Within HSE, a sulfur-on-bromine substitution (site 2 of 2) in FeZrBr6 (space group C2/m, #12) (substitution level 1/24) (remark: doubtful: the run may have ended in a false, metastable or unconverged electronic or spin state) is found to have a highest spin magnetic moment among all atomic sites of 3.641 μ_B.
The (10-10) facet of palladium(II,IV) fluoride (PdF3) (space group P321, #150) (6.3 Å thick layer) was studied in r²SCAN+SOC, where its E_vac − E_VBM equals 8.2 eV.
Within r²SCAN+rVV10, a bismuth-on-tellurium substitution (site 3 of 4) in TiMo3Te8 (space group Pmm2, #25) (substitution level 1/16) is found to have a lattice constant a of 3.527 Å, a lattice parameter b of 14.26 Å, a length of lattice vector c of 6.203 Å, an avg. dopant–NN distance (3 neighbors) of 2.969 Å and a relative change in mean atomic volume of -0.033 %.
The (11-20) facet of Nb4C2SiGe (space group P-6m2, #187) (8.0 Å thick layer) was studied in r²SCAN+D3(BJ), where its E_surf equals 2.9 J m⁻².
A neutral Li vacancy in Cs2LiYI6 (space group Fm-3m) (40-atom cell, from the pure elements) was studied in GGA-PBEsol, where its E_form equals 2.9 eV.
The (11-20) facet of LaZnSi (space group P-6m2, #187) (16.7 Å thick layer) was studied in r²SCAN, where its E_surf equals 1.4 J m⁻².
Within GGA-PBEsol, the (100) facet of In4S3Se3 (space group C2, #5) (19.6 Å thick layer) is found to have an E_surf of 0.4 J m⁻².
Within GGA-PBEsol, an iron-on-cobalt substitution (next to 2 Cu and 6 Sn) in Co2AuCu3Sn6 (space group P312, #149) (substitution level 1/6) is found to have an energy of substitution of 0.6 eV.
Within HSE, the (10-10) facet of SrLa2 (space group P-3m1, #164) (9.8 Å thick layer) (remark: doubtful) is found to have an electronic density of states near the Fermi level (within about 0.2 eV) of 1.095 states/eV per atom.
Within DFT-LDA, NiCu2Si (space group I-4m2) (remark: doubtful: it includes the strain energy of another functional's geometry) is found to have a ΔE_f of -0.2 eV/atom.
Within r²SCAN, a neutral vacancy on the carbon sublattice (site 6 of 7) in Hf4Nb2TiC7 (space group Imm2, #44) (pure-element reservoirs, 28-atom supercell) is found to have an E_form of 0.9 eV.
The (010) facet of HfNbCoSi2 (space group C2/m, #12) (7.6 Å thick layer) was studied in r²SCAN, where its electron work function equals 4.4 eV.
The (11-20) facet of CsClF6 (space group R-3m, #166) (11.4 Å thick layer) was studied in HSE, where its E_vac − E_VBM equals 8.6 eV.
Within HSE, the (100) facet of Au3Cu (space group I4/mmm, #139) (4.0 Å thick layer) (remark: doubtful: it includes the strain energy of another functional's geometry) is found to have an E_surf of 1.1 J m⁻².
Within HSE, the (010) facet of gallium orthoniobate (GaNbO4) (space group Pnc2, #30) (4.7 Å thick layer) is found to have a mean nearest-neighbour distance of 1.796 Å, a z_max − z_min of the slab's atomic positions of 4.800 Å and a min. internuclear distance of 1.685 Å.
Within DFT-LDA, the (100) surface of BaCdAsF (space group P4/nmm) (10.9 Å film) is found to have an E_vac − E_VBM of 3.8 eV.
Within GGA-PBEsol, a magnesium-on-tin substitution in hexagonal Ti3Sn (substitution level 1/6) is found to have an energy of substitution of 2.0 eV.
A neutral vacancy on the barium sublattice in BaPtAl2 (space group Cmcm, #63) (32-atom simulation cell) was studied in r²SCAN+SOC, where its electronic density of states near the Fermi level (within about 0.4 eV) equals 0.468 states/eV per atom.
Within GGA-PBEsol, Rb2Cd2OSe2 (space group C2/m, #12) is found to have a calculated lowest direct bandgap of 1.323 eV.
Zr6Cu2PN (space group C2/m, #12) was studied in PET-OMAD-S (machine-learned potential), where its incompressibility equals 123 GPa.
A bismuth-on-germanium substitution in monoclinic indium digermanate (substitution level 1/6) was studied in DD-RSH-CAM, where its calculated highest occupied to lowest unoccupied eigenvalue gap equals 2.705 eV, its total magnetization of the cell equals 1 μ_B and its highest spin magnetic moment among all atomic sites equals 0.301 μ_B.
Within r²SCAN, a neutral nitrogen interstitial in YNi4In (space group F-43m, #216) (pure-element reservoirs, 24-atom supercell) is found to have an E_form of 0.6 eV.
Within GGA-PBEsol, Mg3HfAu4 (space group P4/mmm, #123) is found to have a ΔE_f of -0.6 eV/atom.
Within PET-OMat-S (machine-learned potential), RuCuZn2 (space group Fm-3m) is found to have an average volume per atom of 13 Å^3/atom.